First-principles data

r2SCAN+rVV10 gives Nb2Zr4Sc4KC9F2 in No. 166 an E_f of -1.2 eV/atom.
r2SCAN+rVV10 gives the potassium copper gallium arsenide K2CuGaAs2 in No. 72 an E_f of -0.4 eV/atom.